crystal  space group  system  method  remark  result
cobalt metal (Co)  #225  sheared along [11-2] on (111), cell otherwise free to relax  GGA-PBEsol  -  shear component of the Cauchy stress at an imposed shear strain of 1.4% 1.22 GPa; shear component of the Cauchy stress at an imposed shear strain of 3.5% 2.78 GPa; shear component of the Cauchy stress at an imposed shear strain of 7% 4.59 GPa
titanium monoaluminide (TiAl)  #123  L1₀ structure, shear on the (111) plane in the [11-2] direction, all other stress components relaxed  GGA-PBEsol  past the first instability in r2SCAN  shear component of the Cauchy stress at an imposed shear strain of 14% 4.75 GPa; shear component of the Cauchy stress at an imposed shear strain of 17.5% 5.40 GPa; shear component of the Cauchy stress at an imposed shear strain of 21% 5.71 GPa; shear component of the Cauchy stress at an imposed shear strain of 24.5% 5.52 GPa
tin(IV) sulfide (SnS2)  #164  1T, (0001)[2-1-10] shear, other stresses relaxed  rev-vdW-DF2  the indices depend on the axes' setting, which may be turned 180° about c from the usual one  shear component of the Cauchy stress at an imposed shear strain of 1.4% 0.14 GPa; shear component of the Cauchy stress at an imposed shear strain of 3.5% 0.32 GPa; shear component of the Cauchy stress at an imposed shear strain of 5.2% 0.43 GPa; shear component of the Cauchy stress at an imposed shear strain of 6.1% 0.47 GPa; shear component of the Cauchy stress at an imposed shear strain of 7% 0.49 GPa; shear component of the Cauchy stress at an imposed shear strain of 8.2% 0.50 GPa
WC  P-6m2  WC-type structure, in shear on (10-11) along [-12-10], other stresses relaxed  GGA-PBEsol  -  shear component of the Cauchy stress at an imposed shear strain of 1.4% 3.78 GPa; shear component of the Cauchy stress at an imposed shear strain of 3.5% 9.48 GPa; shear component of the Cauchy stress at an imposed shear strain of 7% 18.5 GPa; shear component of the Cauchy stress at an imposed shear strain of 10.5% 26.5 GPa; shear component of the Cauchy stress at an imposed shear strain of 14% 33.2 GPa; shear component of the Cauchy stress at an imposed shear strain of 17.5% 37.6 GPa
CoAl  Pm-3m  under a constant hydrostatic pressure of 4 GPa, in shear on (110) along [001], other stresses relaxed, stress and strain counted from the hydrostatic state  RPBE  -  shear component of the Cauchy stress at an imposed shear strain of 21% 21.0 GPa; shear component of the Cauchy stress at an imposed shear strain of 24.5% 21.8 GPa; shear component of the Cauchy stress at an imposed shear strain of 28% 22.0 GPa; shear component of the Cauchy stress at an imposed shear strain of 31.5% 21.5 GPa; shear component of the Cauchy stress at an imposed shear strain of 35% 20.6 GPa
germanium (Ge)  #227  ordered alloy with C on 1 of 16 Ge sites, electrically neutral F-43m cell of Ge15C, shear loading along [11-2] on (111), fully relaxed apart from the imposed shear  RPBE  -  shear component of the Cauchy stress at an imposed shear strain of 1.4% 0.51 GPa; shear component of the Cauchy stress at an imposed shear strain of 3.5% 1.24 GPa; shear component of the Cauchy stress at an imposed shear strain of 7% 2.34 GPa; shear component of the Cauchy stress at an imposed shear strain of 10.5% 3.27 GPa; shear component of the Cauchy stress at an imposed shear strain of 14% 3.99 GPa; shear component of the Cauchy stress at an imposed shear strain of 17.5% 4.36 GPa
boron monoarsenide (BAs)  #216  sheared along [100] on (001), cell otherwise free to relax  RPBE  -  shear component of the Cauchy stress at an imposed shear strain of 1.4% 1.98 GPa; shear component of the Cauchy stress at an imposed shear strain of 3.5% 4.92 GPa; shear component of the Cauchy stress at an imposed shear strain of 7% 9.77 GPa; shear component of the Cauchy stress at an imposed shear strain of 10.5% 14.4 GPa; shear component of the Cauchy stress at an imposed shear strain of 14% 18.7 GPa; shear component of the Cauchy stress at an imposed shear strain of 17.5% 22.3 GPa
SnO2  P42/mnm  rutile-type structure, in shear on (010) along [001], other stresses relaxed  r²SCAN  -  shear component of the Cauchy stress at an imposed shear strain of 1.4% 1.39 GPa; shear component of the Cauchy stress at an imposed shear strain of 3.5% 3.46 GPa; shear component of the Cauchy stress at an imposed shear strain of 7% 6.79 GPa; shear component of the Cauchy stress at an imposed shear strain of 10.5% 9.90 GPa; shear component of the Cauchy stress at an imposed shear strain of 14% 12.7 GPa; shear component of the Cauchy stress at an imposed shear strain of 17.5% 15.1 GPa
Rh2Si  #62  Co2Si structure with b < a < c, sheared on the (101) plane in the [010] direction, remaining stresses relaxed to zero  GGA-PBEsol  -  shear component of the Cauchy stress at an imposed shear strain of 15.8% 11.8 GPa; shear component of the Cauchy stress at an imposed shear strain of 17.5% 11.4 GPa
molybdenum hemicarbide (Mo2C)  #60  ζ-Fe2N type, a < c < b, shear system (010)[100] with the other five stress components relaxed  r²SCAN  past the first instability in r2SCAN  shear component of the Cauchy stress at an imposed shear strain of 17.5% 24.3 GPa; shear component of the Cauchy stress at an imposed shear strain of 21% 25.4 GPa; shear component of the Cauchy stress at an imposed shear strain of 24.5% 26.1 GPa; shear component of the Cauchy stress at an imposed shear strain of 28% 25.2 GPa
ruthenium monosilicide (RuSi)  #221  (110)[001] shear superimposed on a constant hydrostatic tensile stress of 2 GPa, other stress components relaxed, stress and strain relative to the hydrostatic state  r²SCAN  past the first instability in r2SCAN  shear component of the Cauchy stress at an imposed shear strain of 14% 12.3 GPa; shear component of the Cauchy stress at an imposed shear strain of 17.5% 14.5 GPa; shear component of the Cauchy stress at an imposed shear strain of 21% 15.7 GPa; shear component of the Cauchy stress at an imposed shear strain of 24.5% 16.2 GPa; shear component of the Cauchy stress at an imposed shear strain of 28% 16.3 GPa; shear component of the Cauchy stress at an imposed shear strain of 31.5% 16.2 GPa
titania (TiO2)  #136  rutile-type, [001] shear of (010) planes, otherwise stress-free  r²SCAN  -  shear component of the Cauchy stress at an imposed shear strain of 1.4% 1.79 GPa
aluminium nitride (AlN)  #216  sheared along [1-10] on (111), cell otherwise free to relax  r²SCAN  -  shear component of the Cauchy stress at an imposed shear strain of 35% 13.6 GPa
indium(III) arsenide (InAs)  #216  (111)[11-2] shear superimposed on a constant hydrostatic tensile stress of 2 GPa, other stress components relaxed, stress and strain relative to the hydrostatic state  GGA-PBEsol  -  shear component of the Cauchy stress at an imposed shear strain of 1.4% 0.29 GPa; shear component of the Cauchy stress at an imposed shear strain of 3.5% 0.70 GPa; shear component of the Cauchy stress at an imposed shear strain of 7% 1.31 GPa; shear component of the Cauchy stress at an imposed shear strain of 10.5% 1.85 GPa; shear component of the Cauchy stress at an imposed shear strain of 14% 2.30 GPa; shear component of the Cauchy stress at an imposed shear strain of 17.5% 2.67 GPa
copper dialuminide (CuAl2)  #140  C16-type, sheared along [001] on the (110) plane, remaining stresses relaxed to zero  RPBE  past the first instability in r2SCAN  shear component of the Cauchy stress at an imposed shear strain of 35% 7.28 GPa; shear component of the Cauchy stress at an imposed shear strain of 36.8% 7.11 GPa; shear component of the Cauchy stress at an imposed shear strain of 38.5% 6.12 GPa
beryllia (BeO)  #186  wurtzite, (0001)[2-1-10] shear, all other stress components relaxed  r²SCAN  -  shear component of the Cauchy stress at an imposed shear strain of 1.4% 2.05 GPa; shear component of the Cauchy stress at an imposed shear strain of 3.5% 5.09 GPa; shear component of the Cauchy stress at an imposed shear strain of 7% 9.98 GPa; shear component of the Cauchy stress at an imposed shear strain of 10.5% 14.5 GPa; shear component of the Cauchy stress at an imposed shear strain of 14% 18.4 GPa; shear component of the Cauchy stress at an imposed shear strain of 17.5% 21.7 GPa
vanadium mononitride (VN)  #225  sheared along [1-10] on (110), cell otherwise free to relax  RPBE  in r2SCAN the structure is unstable, or nearly so, even before it's strained  shear component of the Cauchy stress at an imposed shear strain of 21% 24.0 GPa; shear component of the Cauchy stress at an imposed shear strain of 24.5% 23.3 GPa
indium metal (In)  #139  body-centered tetragonal, relaxed shear in the (011)[1-11] system  RPBE  in r2SCAN the structure is unstable, or nearly so, even before it's strained; so low a stress is rough, and there may be a later peak  shear component of the Cauchy stress at an imposed shear strain of 19.8% 0.46 GPa; shear component of the Cauchy stress at an imposed shear strain of 20.4% 0.46 GPa; shear component of the Cauchy stress at an imposed shear strain of 21% 0.45 GPa
carborundum (SiC)  #216  sheared along [1-10] on (110), cell otherwise free to relax  GGA-PBEsol  -  shear component of the Cauchy stress at an imposed shear strain of 42% 34.1 GPa; shear component of the Cauchy stress at an imposed shear strain of 45.5% 35.3 GPa; shear component of the Cauchy stress at an imposed shear strain of 49% 36.2 GPa; shear component of the Cauchy stress at an imposed shear strain of 52.5% 35.3 GPa
nickel monoaluminide (NiAl)  #221  sheared along [11-1] on (112), cell otherwise free to relax  RPBE  past the first instability in r2SCAN  shear component of the Cauchy stress at an imposed shear strain of 35% 13.4 GPa
gallium(III) arsenide (GaAs)  #216  ordered alloy with Si on 1 of 8 As sites, electrically neutral F-43m cell of Ga8As7Si, shear loading along [11-2] on (111), fully relaxed apart from the imposed shear  r²SCAN  -  shear component of the Cauchy stress at an imposed shear strain of 42% 6.08 GPa
Pt2Si  I4/mmm  in shear on (011) along [11-1], other stresses relaxed  GGA-PBEsol  past the peak, where the crystal may have given way  shear component of the Cauchy stress at an imposed shear strain of 5.7% -3.36 GPa
germanium(IV) nitride (Ge3N4)  #176  β-Si3N4-type phase, (0001)[-12-10] slip system, shear with all other strains free to relax  GGA-PBEsol  -  shear component of the Cauchy stress at an imposed shear strain of 1.4% 0.93 GPa; shear component of the Cauchy stress at an imposed shear strain of 3.5% 2.29 GPa; shear component of the Cauchy stress at an imposed shear strain of 7% 4.51 GPa; shear component of the Cauchy stress at an imposed shear strain of 10.5% 6.62 GPa; shear component of the Cauchy stress at an imposed shear strain of 14% 8.62 GPa; shear component of the Cauchy stress at an imposed shear strain of 17.5% 10.5 GPa
InP  F-43m  ordered alloy with Sn on 1 of 8 In sites, neutral In7SnP8 cell of symmetry F-43m, in shear on (111) along [11-2], other stresses relaxed  GGA-PBEsol  -  shear component of the Cauchy stress at an imposed shear strain of 1.4% 0.24 GPa; shear component of the Cauchy stress at an imposed shear strain of 3.5% 0.55 GPa; shear component of the Cauchy stress at an imposed shear strain of 7% 0.97 GPa; shear component of the Cauchy stress at an imposed shear strain of 10.5% 1.33 GPa; shear component of the Cauchy stress at an imposed shear strain of 14% 1.63 GPa; shear component of the Cauchy stress at an imposed shear strain of 17.5% 1.94 GPa